F2 on clean GaAs(110), coverage 0.74 per nm², reacted: split into F (on As) and F (on Ga), 1 F-F bond opened / r²SCAN+rVV10 / shortest bond from adsorbate F to surface Ga: 1.77 Å / shortest bond from adsorbate F to surface As: 1.77 Å